Simulation summary

FeOCl-type zirconium nitride bromide, 2D sheet, N = 2 layers by GLLB-SC => electron effective mass 0.40 m_0
Pb2K2Si2O7 [P-3] by PBEsol => electron effective mass 0.55 m_0
LiSrB3S6 [Cc] by PBE => electron effective mass 1.94 m_0
CdI2-type platinum dioxide, 2D sheet, N = 2 layers by LDA (VWN) => electron effective mass 1.08 m_0
2H-WSSe [P63mc] by GLLB-SC => electron effective mass 0.49 m_0
ordered W0.5Mo0.5Se2 [Pmma], 2D sheet, N = 4 layers by PBE+D3(BJ) (remark: doubtful) => electron effective mass 0.70 m_0
GaB3N3As [Cm], 2D sheet, layer number N = 1 by LDA => electron effective mass 0.58 m_0
ordered AlP0.25As0.25Sb0.5 [R3m] by PBE => electron effective mass 0.15 m_0
Sc2AsPO8 [I-4m2] by mBJ => electron effective mass 0.87 m_0
ordered W0.5Mo0.5O3 [Pm] by LDA (remark: doubtful) => electron effective mass 0.70 m_0
GeS2 (germanium disulfide) [P4_2/nmc], 2D sheet, N = 4 layers by r2SCAN+D3(BJ) => electron effective mass 0.24 m_0
GaAl5P2As3Sb [Cm] by r2SCAN => electron effective mass 0.33 m_0